Relaxed structures from a DFT study of these cases:
- a 2-atom Pd cluster on bare TiC(100)
- a single Pd adatom on bare TiC(100)
- a 3-atom Pd cluster on bare TiC(100)
- a 4-atom Pd cluster on bare TiC(100)
- a 5-atom Pd cluster on bare TiC(100)
- a 6-atom Pd cluster on bare TiC(100)

They can include metastable forms and reference structures, such as a clean host or a free molecule. Learned potentials proposed many of the starting structures, and made any amorphous part.

A slab (C52Pd4Ti52), relaxed in PBEsol with the first 52 atoms held:
108
Lattice="11.0156 0 0 0 11.0156 0 0 0 25" pbc="T T F"
C 0 0 2
Ti 2.118 0.424 2
C 4.237 0.847 2
Ti 6.355 1.271 2
C 8.474 1.695 2
Ti 10.592 2.118 2
C 1.695 2.542 2
Ti 3.813 2.966 2
C 5.932 3.389 2
Ti 8.05 3.813 2
C 10.168 4.237 2
Ti 1.271 4.66 2
C 3.389 5.084 2
Ti 5.508 5.508 2
C 7.626 5.932 2
Ti 9.745 6.355 2
C 0.847 6.779 2
Ti 2.966 7.202 2
C 5.084 7.626 2
Ti 7.202 8.05 2
C 9.321 8.474 2
Ti 0.424 8.897 2
C 2.542 9.321 2
Ti 4.66 9.745 2
C 6.779 10.168 2
Ti 8.897 10.592 2
Ti 0 0 4.16
C 2.118 0.424 4.16
Ti 4.237 0.847 4.16
C 6.355 1.271 4.16
Ti 8.474 1.695 4.16
C 10.592 2.118 4.16
Ti 1.695 2.542 4.16
C 3.813 2.966 4.16
Ti 5.932 3.389 4.16
C 8.05 3.813 4.16
Ti 10.168 4.237 4.16
C 1.271 4.66 4.16
Ti 3.389 5.084 4.16
C 5.508 5.508 4.16
Ti 7.626 5.932 4.16
C 9.745 6.355 4.16
Ti 0.847 6.779 4.16
C 2.966 7.202 4.16
Ti 5.084 7.626 4.16
C 7.202 8.05 4.16
Ti 9.321 8.474 4.16
C 0.424 8.897 4.16
Ti 2.542 9.321 4.16
C 4.66 9.745 4.16
Ti 6.779 10.168 4.16
C 8.897 10.592 4.16
Ti 2.119 0.418 6.29
C 4.244 0.843 6.297
Ti 6.358 1.268 6.268
C 8.47 1.692 6.295
Ti 10.586 2.118 6.29
C 1.695 2.542 6.291
Ti 3.819 2.966 6.29
C 5.935 3.392 6.295
Ti 8.047 3.816 6.268
C 10.161 4.241 6.297
Ti 1.27 4.666 6.29
C 3.393 5.091 6.297
Ti 5.512 5.512 6.267
C 7.624 5.934 6.288
Ti 9.741 6.359 6.267
C 0.845 6.783 6.295
Ti 2.968 7.205 6.268
C 5.087 7.629 6.288
Ti 7.202 8.05 6.265
C 9.318 8.471 6.288
Ti 0.421 8.894 6.268
C 2.544 9.317 6.295
Ti 4.664 9.74 6.267
C 6.781 10.165 6.288
Ti 8.893 10.588 6.267
C 11.012 11.008 6.297
Ti 7.618 5.945 8.347
Ti 5.097 7.634 8.347
Ti 9.308 8.466 8.347
Ti 6.787 10.155 8.347
C 2.126 0.396 8.419
Ti 4.29 0.81 8.366
Ti 8.443 1.683 8.358
C 10.564 2.111 8.417
Ti 1.695 2.542 8.367
C 3.841 2.973 8.417
Ti 5.962 3.401 8.358
Ti 10.115 4.274 8.366
C 1.264 4.689 8.419
Ti 3.427 5.138 8.366
Ti 0.836 6.809 8.358
Ti 2.554 9.291 8.358
Ti 10.978 10.962 8.366
C 6.366 1.262 8.465
C 8.039 3.822 8.465
C 5.513 5.524 8.466
C 9.729 6.361 8.466
C 2.975 7.214 8.465
C 7.202 8.05 8.461
C 0.414 8.886 8.465
C 4.676 9.739 8.466
C 8.891 10.576 8.466
Pd 2.073 0.641 10.353
Pd 10.788 2.159 10.352
Pd 3.617 2.925 10.352
Pd 1.316 4.442 10.353

A slab (C52Pd4Ti52), relaxed in RPBE with the first 52 atoms held:
108
Lattice="11.0156 0 0 0 11.0156 0 0 0 25" pbc="T T F"
C 0 0 2
Ti 2.118 0.424 2
C 4.237 0.847 2
Ti 6.355 1.271 2
C 8.474 1.695 2
Ti 10.592 2.118 2
C 1.695 2.542 2
Ti 3.813 2.966 2
C 5.932 3.389 2
Ti 8.05 3.813 2
C 10.168 4.237 2
Ti 1.271 4.66 2
C 3.389 5.084 2
Ti 5.508 5.508 2
C 7.626 5.932 2
Ti 9.745 6.355 2
C 0.847 6.779 2
Ti 2.966 7.202 2
C 5.084 7.626 2
Ti 7.202 8.05 2
C 9.321 8.474 2
Ti 0.424 8.897 2
C 2.542 9.321 2
Ti 4.66 9.745 2
C 6.779 10.168 2
Ti 8.897 10.592 2
Ti 0 0 4.16
C 2.118 0.424 4.16
Ti 4.237 0.847 4.16
C 6.355 1.271 4.16
Ti 8.474 1.695 4.16
C 10.592 2.118 4.16
Ti 1.695 2.542 4.16
C 3.813 2.966 4.16
Ti 5.932 3.389 4.16
C 8.05 3.813 4.16
Ti 10.168 4.237 4.16
C 1.271 4.66 4.16
Ti 3.389 5.084 4.16
C 5.508 5.508 4.16
Ti 7.626 5.932 4.16
C 9.745 6.355 4.16
Ti 0.847 6.779 4.16
C 2.966 7.202 4.16
Ti 5.084 7.626 4.16
C 7.202 8.05 4.16
Ti 9.321 8.474 4.16
C 0.424 8.897 4.16
Ti 2.542 9.321 4.16
C 4.66 9.745 4.16
Ti 6.779 10.168 4.16
C 8.897 10.592 4.16
Ti 2.12 0.424 6.316
C 4.238 0.847 6.341
Ti 6.354 1.269 6.317
C 8.473 1.689 6.347
Ti 10.592 2.119 6.327
C 1.699 2.537 6.347
Ti 3.816 2.964 6.32
C 5.928 3.386 6.349
C 3.394 5.085 6.35
Ti 5.506 5.51 6.323
Ti 2.965 7.205 6.32
C 5.082 7.628 6.342
Ti 7.199 8.051 6.318
C 9.318 8.481 6.344
Ti 0.426 8.9 6.318
C 2.543 9.322 6.341
Ti 4.66 9.746 6.315
C 6.777 10.168 6.341
Ti 8.896 10.59 6.317
C 0.002 11.014 6.34
Ti 8.051 3.812 6.358
C 10.17 4.232 6.351
Ti 1.269 4.659 6.357
C 7.619 5.934 6.354
Ti 9.745 6.352 6.361
C 0.852 6.784 6.353
Ti 0.006 0 8.443
Ti 4.241 0.84 8.445
Ti 5.074 7.639 8.445
Ti 2.55 9.331 8.446
Ti 6.768 10.167 8.447
Ti 8.469 1.656 8.461
Ti 1.715 2.507 8.462
Ti 5.91 3.374 8.461
C 8.022 3.79 8.525
Ti 10.177 4.198 8.513
C 1.306 4.653 8.525
Ti 3.413 5.087 8.46
Ti 7.584 5.961 8.485
C 9.732 6.405 8.505
Ti 0.875 6.823 8.483
Ti 9.313 8.509 8.45
C 2.125 0.421 8.564
C 6.349 1.256 8.576
C 10.599 2.093 8.551
C 3.822 2.954 8.574
C 5.497 5.517 8.57
C 2.971 7.219 8.57
C 7.186 8.061 8.572
C 0.434 8.913 8.571
C 4.658 9.747 8.568
C 8.893 10.593 8.56
Pd 8.294 3.876 10.516
Pd 1.022 4.63 10.516
Pd 9.76 6.268 10.496
Pd 10.136 4.397 12.348

A slab (C52Pd4Ti52), relaxed in PBEsol with the first 52 atoms held:
108
Lattice="11.0156 0 0 0 11.0156 0 0 0 25" pbc="T T F"
C 0 0 2
Ti 2.118 0.424 2
C 4.237 0.847 2
Ti 6.355 1.271 2
C 8.474 1.695 2
Ti 10.592 2.118 2
C 1.695 2.542 2
Ti 3.813 2.966 2
C 5.932 3.389 2
Ti 8.05 3.813 2
C 10.168 4.237 2
Ti 1.271 4.66 2
C 3.389 5.084 2
Ti 5.508 5.508 2
C 7.626 5.932 2
Ti 9.745 6.355 2
C 0.847 6.779 2
Ti 2.966 7.202 2
C 5.084 7.626 2
Ti 7.202 8.05 2
C 9.321 8.474 2
Ti 0.424 8.897 2
C 2.542 9.321 2
Ti 4.66 9.745 2
C 6.779 10.168 2
Ti 8.897 10.592 2
Ti 0 0 4.16
C 2.118 0.424 4.16
Ti 4.237 0.847 4.16
C 6.355 1.271 4.16
Ti 8.474 1.695 4.16
C 10.592 2.118 4.16
Ti 1.695 2.542 4.16
C 3.813 2.966 4.16
Ti 5.932 3.389 4.16
C 8.05 3.813 4.16
Ti 10.168 4.237 4.16
C 1.271 4.66 4.16
Ti 3.389 5.084 4.16
C 5.508 5.508 4.16
Ti 7.626 5.932 4.16
C 9.745 6.355 4.16
Ti 0.847 6.779 4.16
C 2.966 7.202 4.16
Ti 5.084 7.626 4.16
C 7.202 8.05 4.16
Ti 9.321 8.474 4.16
C 0.424 8.897 4.16
Ti 2.542 9.321 4.16
C 4.66 9.745 4.16
Ti 6.779 10.168 4.16
C 8.897 10.592 4.16
Ti 2.121 0.424 6.269
C 4.238 0.846 6.288
Ti 6.354 1.268 6.271
C 8.472 1.686 6.294
Ti 10.593 2.118 6.277
C 1.7 2.536 6.293
Ti 3.817 2.964 6.273
C 5.927 3.386 6.295
Ti 8.049 3.812 6.303
C 10.17 4.23 6.293
Ti 1.272 4.659 6.303
C 3.395 5.085 6.297
Ti 5.505 5.51 6.274
C 7.616 5.935 6.299
Ti 9.745 6.354 6.305
C 0.854 6.787 6.298
Ti 2.965 7.205 6.272
C 5.082 7.628 6.29
Ti 7.199 8.051 6.271
C 9.318 8.483 6.291
Ti 0.427 8.901 6.272
C 2.543 9.323 6.288
Ti 4.66 9.746 6.268
C 6.776 10.168 6.288
Ti 8.896 10.59 6.269
C 0.002 11.014 6.288
Ti 0.006 0 8.349
Ti 4.241 0.84 8.349
Ti 8.468 1.655 8.366
C 10.6 2.091 8.445
Ti 1.716 2.507 8.367
Ti 5.911 3.374 8.366
C 8.016 3.786 8.404
Ti 10.178 4.192 8.402
C 1.313 4.653 8.404
Ti 3.412 5.087 8.366
Ti 7.581 5.963 8.386
C 9.73 6.414 8.385
Ti 0.877 6.825 8.385
Ti 5.074 7.639 8.35
Ti 9.313 8.508 8.358
Ti 2.55 9.332 8.35
Ti 6.767 10.166 8.351
C 2.125 0.422 8.456
C 6.348 1.255 8.466
C 3.823 2.953 8.464
C 5.496 5.518 8.462
C 2.97 7.221 8.461
C 7.184 8.061 8.462
C 0.435 8.913 8.461
C 4.658 9.747 8.46
C 8.892 10.593 8.453
Pd 8.327 3.906 10.337
Pd 0.976 4.642 10.336
Pd 9.769 6.221 10.323
Pd 10.139 4.374 12.089

A slab (C52Pd5Ti52), relaxed in r2SCAN+rVV10 with the first 52 atoms held:
109
Lattice="11.0156 0 0 0 11.0156 0 0 0 25" pbc="T T F"
C 0 0 2
Ti 2.118 0.424 2
C 4.237 0.847 2
Ti 6.355 1.271 2
C 8.474 1.695 2
Ti 10.592 2.118 2
C 1.695 2.542 2
Ti 3.813 2.966 2
C 5.932 3.389 2
Ti 8.05 3.813 2
C 10.168 4.237 2
Ti 1.271 4.66 2
C 3.389 5.084 2
Ti 5.508 5.508 2
C 7.626 5.932 2
Ti 9.745 6.355 2
C 0.847 6.779 2
Ti 2.966 7.202 2
C 5.084 7.626 2
Ti 7.202 8.05 2
C 9.321 8.474 2
Ti 0.424 8.897 2
C 2.542 9.321 2
Ti 4.66 9.745 2
C 6.779 10.168 2
Ti 8.897 10.592 2
Ti 0 0 4.16
C 2.118 0.424 4.16
Ti 4.237 0.847 4.16
C 6.355 1.271 4.16
Ti 8.474 1.695 4.16
C 10.592 2.118 4.16
Ti 1.695 2.542 4.16
C 3.813 2.966 4.16
Ti 5.932 3.389 4.16
C 8.05 3.813 4.16
Ti 10.168 4.237 4.16
C 1.271 4.66 4.16
Ti 3.389 5.084 4.16
C 5.508 5.508 4.16
Ti 7.626 5.932 4.16
C 9.745 6.355 4.16
Ti 0.847 6.779 4.16
C 2.966 7.202 4.16
Ti 5.084 7.626 4.16
C 7.202 8.05 4.16
Ti 9.321 8.474 4.16
C 0.424 8.897 4.16
Ti 2.542 9.321 4.16
C 4.66 9.745 4.16
Ti 6.779 10.168 4.16
C 8.897 10.592 4.16
Ti 2.12 0.418 6.285
C 4.24 0.841 6.318
Ti 6.354 1.266 6.287
C 8.47 1.686 6.321
Ti 10.591 2.112 6.309
C 1.697 2.537 6.322
Ti 3.814 2.965 6.312
C 5.931 3.388 6.324
Ti 8.044 3.812 6.309
C 10.168 4.237 6.315
Ti 1.276 4.661 6.311
C 3.392 5.09 6.32
Ti 5.508 5.513 6.287
C 7.621 5.937 6.322
Ti 9.744 6.36 6.312
C 0.85 6.785 6.321
Ti 2.969 7.209 6.284
C 5.084 7.63 6.312
Ti 7.201 8.054 6.285
C 9.319 8.476 6.32
Ti 0.424 8.9 6.285
C 2.544 9.323 6.312
Ti 4.662 9.744 6.283
C 6.778 10.166 6.313
Ti 8.895 10.588 6.286
C 0.001 11.01 6.319
Ti 4.252 0.807 8.396
Ti 8.446 1.638 8.41
Ti 1.712 2.486 8.416
Ti 5.926 3.381 8.41
C 8.027 3.807 8.447
Ti 10.159 4.236 8.405
Ti 3.422 5.137 8.408
Ti 7.58 5.974 8.405
Ti 0.875 6.839 8.403
Ti 5.083 7.645 8.388
Ti 9.31 8.499 8.401
Ti 2.551 9.328 8.389
Ti 6.773 10.159 8.39
Ti 0.006 10.982 8.399
C 2.126 0.409 8.501
C 6.358 1.251 8.511
C 10.595 2.085 8.458
C 3.833 2.947 8.453
C 1.28 4.678 8.468
C 5.503 5.529 8.501
C 9.733 6.383 8.473
C 2.973 7.22 8.497
C 7.191 8.056 8.503
C 0.43 8.905 8.501
C 4.662 9.744 8.496
C 8.891 10.578 8.502
Pd 10.576 2.423 10.419
Pd 3.566 3.14 10.403
Pd 8.16 3.83 10.413
Pd 1.261 4.617 10.435
Pd 9.901 6.011 10.423

A slab (C52Pd5Ti52), relaxed in r2SCAN+rVV10 with the first 52 atoms held:
109
Lattice="11.0156 0 0 0 11.0156 0 0 0 25" pbc="T T F"
C 0 0 2
Ti 2.118 0.424 2
C 4.237 0.847 2
Ti 6.355 1.271 2
C 8.474 1.695 2
Ti 10.592 2.118 2
C 1.695 2.542 2
Ti 3.813 2.966 2
C 5.932 3.389 2
Ti 8.05 3.813 2
C 10.168 4.237 2
Ti 1.271 4.66 2
C 3.389 5.084 2
Ti 5.508 5.508 2
C 7.626 5.932 2
Ti 9.745 6.355 2
C 0.847 6.779 2
Ti 2.966 7.202 2
C 5.084 7.626 2
Ti 7.202 8.05 2
C 9.321 8.474 2
Ti 0.424 8.897 2
C 2.542 9.321 2
Ti 4.66 9.745 2
C 6.779 10.168 2
Ti 8.897 10.592 2
Ti 0 0 4.16
C 2.118 0.424 4.16
Ti 4.237 0.847 4.16
C 6.355 1.271 4.16
Ti 8.474 1.695 4.16
C 10.592 2.118 4.16
Ti 1.695 2.542 4.16
C 3.813 2.966 4.16
Ti 5.932 3.389 4.16
C 8.05 3.813 4.16
Ti 10.168 4.237 4.16
C 1.271 4.66 4.16
Ti 3.389 5.084 4.16
C 5.508 5.508 4.16
Ti 7.626 5.932 4.16
C 9.745 6.355 4.16
Ti 0.847 6.779 4.16
C 2.966 7.202 4.16
Ti 5.084 7.626 4.16
C 7.202 8.05 4.16
Ti 9.321 8.474 4.16
C 0.424 8.897 4.16
Ti 2.542 9.321 4.16
C 4.66 9.745 4.16
Ti 6.779 10.168 4.16
C 8.897 10.592 4.16
C 11.013 0.002 6.312
Ti 2.115 0.424 6.291
C 4.234 0.853 6.317
Ti 6.357 1.275 6.293
C 8.476 1.697 6.312
Ti 10.592 2.118 6.288
C 1.692 2.54 6.312
Ti 3.811 2.962 6.293
C 5.934 3.383 6.317
Ti 8.053 3.813 6.291
C 10.171 4.235 6.312
Ti 1.271 4.657 6.291
C 3.383 5.073 6.319
Ti 5.509 5.505 6.326
C 7.637 5.926 6.319
Ti 9.749 6.354 6.293
C 0.841 6.776 6.317
Ti 2.963 7.202 6.326
C 5.084 7.626 6.312
Ti 7.205 8.051 6.326
C 9.327 8.476 6.317
Ti 0.419 8.899 6.294
C 2.531 9.327 6.319
Ti 4.66 9.747 6.326
C 6.785 10.179 6.319
Ti 8.898 10.596 6.291
Ti 11.005 0.012 8.393
Ti 4.227 0.869 8.407
Ti 8.486 1.705 8.393
Ti 1.682 2.532 8.393
Ti 5.942 3.367 8.407
Ti 10.179 4.224 8.393
Ti 3.356 5.033 8.419
C 5.52 5.464 8.436
Ti 7.678 5.898 8.419
Ti 0.825 6.769 8.407
C 2.922 7.19 8.436
Ti 5.084 7.626 8.429
C 7.247 8.062 8.436
Ti 9.343 8.483 8.407
Ti 2.491 9.354 8.419
C 4.648 9.789 8.436
Ti 6.812 10.22 8.419
C 2.1 0.428 8.497
C 6.367 1.283 8.497
C 10.592 2.118 8.494
C 3.801 2.954 8.497
C 8.068 3.808 8.497
C 1.266 4.642 8.497
C 9.756 6.343 8.497
C 0.412 8.909 8.497
C 8.902 10.61 8.497
Pd 5.465 5.736 10.403
Pd 3.194 7.245 10.403
Pd 6.974 8.007 10.403
Pd 4.703 9.516 10.403
Pd 5.084 7.626 12.222

A slab (C52Pd5Ti52), relaxed in RPBE with the first 52 atoms held:
109
Lattice="11.0156 0 0 0 11.0156 0 0 0 25" pbc="T T F"
C 0 0 2
Ti 2.118 0.424 2
C 4.237 0.847 2
Ti 6.355 1.271 2
C 8.474 1.695 2
Ti 10.592 2.118 2
C 1.695 2.542 2
Ti 3.813 2.966 2
C 5.932 3.389 2
Ti 8.05 3.813 2
C 10.168 4.237 2
Ti 1.271 4.66 2
C 3.389 5.084 2
Ti 5.508 5.508 2
C 7.626 5.932 2
Ti 9.745 6.355 2
C 0.847 6.779 2
Ti 2.966 7.202 2
C 5.084 7.626 2
Ti 7.202 8.05 2
C 9.321 8.474 2
Ti 0.424 8.897 2
C 2.542 9.321 2
Ti 4.66 9.745 2
C 6.779 10.168 2
Ti 8.897 10.592 2
Ti 0 0 4.16
C 2.118 0.424 4.16
Ti 4.237 0.847 4.16
C 6.355 1.271 4.16
Ti 8.474 1.695 4.16
C 10.592 2.118 4.16
Ti 1.695 2.542 4.16
C 3.813 2.966 4.16
Ti 5.932 3.389 4.16
C 8.05 3.813 4.16
Ti 10.168 4.237 4.16
C 1.271 4.66 4.16
Ti 3.389 5.084 4.16
C 5.508 5.508 4.16
Ti 7.626 5.932 4.16
C 9.745 6.355 4.16
Ti 0.847 6.779 4.16
C 2.966 7.202 4.16
Ti 5.084 7.626 4.16
C 7.202 8.05 4.16
Ti 9.321 8.474 4.16
C 0.424 8.897 4.16
Ti 2.542 9.321 4.16
C 4.66 9.745 4.16
Ti 6.779 10.168 4.16
C 8.897 10.592 4.16
Ti 2.119 0.418 6.312
C 4.239 0.842 6.344
Ti 6.354 1.266 6.312
Ti 10.591 2.114 6.341
Ti 3.813 2.965 6.34
Ti 8.046 3.812 6.339
Ti 1.274 4.661 6.341
C 3.391 5.089 6.35
Ti 5.508 5.512 6.312
Ti 9.745 6.358 6.341
Ti 2.969 7.208 6.31
C 5.084 7.63 6.336
Ti 7.201 8.054 6.31
C 9.319 8.476 6.346
Ti 0.425 8.9 6.31
C 2.544 9.323 6.337
Ti 4.662 9.744 6.308
C 6.778 10.166 6.338
Ti 8.895 10.588 6.311
C 0.001 11.011 6.345
C 8.471 1.688 6.351
C 1.696 2.538 6.355
C 5.931 3.388 6.352
C 10.168 4.237 6.356
C 7.622 5.936 6.35
C 0.849 6.784 6.351
Ti 4.251 0.806 8.446
Ti 5.084 7.645 8.437
Ti 2.551 9.327 8.437
Ti 6.772 10.159 8.439
Ti 0.006 10.981 8.449
Ti 8.445 1.637 8.464
C 10.594 2.084 8.539
Ti 1.713 2.487 8.479
C 3.832 2.948 8.529
Ti 5.926 3.381 8.46
C 8.027 3.807 8.526
Ti 10.158 4.237 8.485
C 1.282 4.678 8.549
Ti 3.423 5.136 8.464
Ti 7.579 5.974 8.458
Ti 0.875 6.839 8.456
Ti 9.31 8.5 8.451
C 2.126 0.406 8.57
C 6.356 1.249 8.578
C 5.503 5.531 8.568
C 9.734 6.384 8.552
C 2.974 7.222 8.566
C 7.191 8.057 8.571
C 0.431 8.905 8.569
C 4.662 9.743 8.566
C 8.89 10.578 8.57
Pd 10.577 2.372 10.535
Pd 3.621 3.106 10.519
Pd 8.108 3.821 10.526
Pd 1.279 4.641 10.545
Pd 9.869 6.07 10.54

A slab (C52Pd5Ti52), relaxed in PBEsol with the first 52 atoms held:
109
Lattice="11.0156 0 0 0 11.0156 0 0 0 25" pbc="T T F"
C 0 0 2
Ti 2.118 0.424 2
C 4.237 0.847 2
Ti 6.355 1.271 2
C 8.474 1.695 2
Ti 10.592 2.118 2
C 1.695 2.542 2
Ti 3.813 2.966 2
C 5.932 3.389 2
Ti 8.05 3.813 2
C 10.168 4.237 2
Ti 1.271 4.66 2
C 3.389 5.084 2
Ti 5.508 5.508 2
C 7.626 5.932 2
Ti 9.745 6.355 2
C 0.847 6.779 2
Ti 2.966 7.202 2
C 5.084 7.626 2
Ti 7.202 8.05 2
C 9.321 8.474 2
Ti 0.424 8.897 2
C 2.542 9.321 2
Ti 4.66 9.745 2
C 6.779 10.168 2
Ti 8.897 10.592 2
Ti 0 0 4.16
C 2.118 0.424 4.16
Ti 4.237 0.847 4.16
C 6.355 1.271 4.16
Ti 8.474 1.695 4.16
C 10.592 2.118 4.16
Ti 1.695 2.542 4.16
C 3.813 2.966 4.16
Ti 5.932 3.389 4.16
C 8.05 3.813 4.16
Ti 10.168 4.237 4.16
C 1.271 4.66 4.16
Ti 3.389 5.084 4.16
C 5.508 5.508 4.16
Ti 7.626 5.932 4.16
C 9.745 6.355 4.16
Ti 0.847 6.779 4.16
C 2.966 7.202 4.16
Ti 5.084 7.626 4.16
C 7.202 8.05 4.16
Ti 9.321 8.474 4.16
C 0.424 8.897 4.16
Ti 2.542 9.321 4.16
C 4.66 9.745 4.16
Ti 6.779 10.168 4.16
C 8.897 10.592 4.16
Ti 2.12 0.417 6.265
C 4.24 0.841 6.292
Ti 6.353 1.266 6.268
C 8.47 1.685 6.297
Ti 10.591 2.111 6.288
C 1.697 2.536 6.297
Ti 3.814 2.965 6.292
C 5.93 3.388 6.3
Ti 8.044 3.812 6.287
C 10.168 4.237 6.288
Ti 1.276 4.661 6.288
C 3.393 5.091 6.295
Ti 5.508 5.513 6.267
C 7.62 5.937 6.297
Ti 9.744 6.361 6.292
C 0.85 6.786 6.296
Ti 2.97 7.21 6.264
C 5.084 7.631 6.285
Ti 7.201 8.055 6.265
C 9.319 8.476 6.295
Ti 0.425 8.901 6.265
C 2.544 9.323 6.286
Ti 4.662 9.744 6.263
C 6.778 10.166 6.286
Ti 8.895 10.588 6.266
C 0.001 11.01 6.293
Ti 5.084 7.645 8.344
Ti 2.552 9.327 8.345
Ti 6.772 10.159 8.345
Ti 4.251 0.806 8.354
Ti 8.445 1.636 8.369
C 10.594 2.08 8.42
Ti 1.71 2.483 8.375
C 3.834 2.945 8.416
Ti 5.925 3.381 8.37
C 8.023 3.806 8.405
Ti 10.159 4.235 8.361
C 1.283 4.681 8.422
Ti 3.423 5.139 8.367
Ti 7.58 5.975 8.364
C 9.734 6.387 8.438
Ti 0.877 6.841 8.361
Ti 9.31 8.5 8.359
Ti 0.006 10.981 8.356
C 2.126 0.406 8.463
C 6.357 1.249 8.474
C 5.503 5.532 8.464
C 2.975 7.223 8.459
C 7.191 8.057 8.465
C 0.431 8.906 8.463
C 4.662 9.743 8.459
C 8.89 10.577 8.464
Pd 3.545 3.15 10.339
Pd 8.181 3.832 10.345
Pd 10.574 2.445 10.353
Pd 1.251 4.608 10.365
Pd 9.909 5.985 10.36

A slab (C52Pd5Ti52), relaxed in RPBE with the first 52 atoms held:
109
Lattice="11.0156 0 0 0 11.0156 0 0 0 25" pbc="T T F"
C 0 0 2
Ti 2.118 0.424 2
C 4.237 0.847 2
Ti 6.355 1.271 2
C 8.474 1.695 2
Ti 10.592 2.118 2
C 1.695 2.542 2
Ti 3.813 2.966 2
C 5.932 3.389 2
Ti 8.05 3.813 2
C 10.168 4.237 2
Ti 1.271 4.66 2
C 3.389 5.084 2
Ti 5.508 5.508 2
C 7.626 5.932 2
Ti 9.745 6.355 2
C 0.847 6.779 2
Ti 2.966 7.202 2
C 5.084 7.626 2
Ti 7.202 8.05 2
C 9.321 8.474 2
Ti 0.424 8.897 2
C 2.542 9.321 2
Ti 4.66 9.745 2
C 6.779 10.168 2
Ti 8.897 10.592 2
Ti 0 0 4.16
C 2.118 0.424 4.16
Ti 4.237 0.847 4.16
C 6.355 1.271 4.16
Ti 8.474 1.695 4.16
C 10.592 2.118 4.16
Ti 1.695 2.542 4.16
C 3.813 2.966 4.16
Ti 5.932 3.389 4.16
C 8.05 3.813 4.16
Ti 10.168 4.237 4.16
C 1.271 4.66 4.16
Ti 3.389 5.084 4.16
C 5.508 5.508 4.16
Ti 7.626 5.932 4.16
C 9.745 6.355 4.16
Ti 0.847 6.779 4.16
C 2.966 7.202 4.16
Ti 5.084 7.626 4.16
C 7.202 8.05 4.16
Ti 9.321 8.474 4.16
C 0.424 8.897 4.16
Ti 2.542 9.321 4.16
C 4.66 9.745 4.16
Ti 6.779 10.168 4.16
C 8.897 10.592 4.16
C 11.013 0.002 6.339
Ti 2.115 0.425 6.315
C 4.234 0.853 6.345
Ti 6.357 1.275 6.317
C 8.476 1.697 6.339
Ti 10.592 2.118 6.312
C 1.692 2.54 6.339
Ti 3.811 2.962 6.317
C 5.934 3.384 6.345
Ti 8.053 3.812 6.315
C 10.171 4.235 6.339
Ti 1.27 4.657 6.315
C 3.384 5.075 6.349
C 7.635 5.926 6.349
Ti 9.748 6.353 6.317
C 0.842 6.776 6.345
C 9.326 8.476 6.345
Ti 0.42 8.899 6.317
C 2.533 9.326 6.349
C 6.784 10.177 6.349
Ti 8.898 10.595 6.315
Ti 5.508 5.506 6.357
Ti 2.964 7.202 6.357
C 5.084 7.626 6.351
Ti 7.204 8.05 6.357
Ti 4.66 9.746 6.357
Ti 11.006 0.013 8.443
Ti 8.486 1.704 8.443
Ti 1.682 2.533 8.443
Ti 10.178 4.224 8.443
Ti 4.227 0.872 8.458
Ti 5.941 3.365 8.457
Ti 3.355 5.032 8.472
C 5.519 5.465 8.517
Ti 7.678 5.897 8.472
Ti 0.823 6.769 8.458
C 2.923 7.191 8.517
Ti 5.084 7.626 8.506
C 7.245 8.061 8.517
Ti 9.345 8.484 8.457
Ti 2.49 9.356 8.472
C 4.649 9.787 8.517
Ti 6.814 10.22 8.472
C 2.1 0.43 8.569
C 6.367 1.282 8.568
C 10.592 2.118 8.566
C 3.801 2.954 8.568
C 8.068 3.807 8.569
C 1.264 4.643 8.569
C 9.756 6.343 8.568
C 0.412 8.909 8.568
C 8.904 10.61 8.569
Pd 5.472 5.701 10.517
Pd 3.159 7.238 10.518
Pd 7.01 8.014 10.517
Pd 4.696 9.552 10.518
Pd 5.084 7.626 12.396
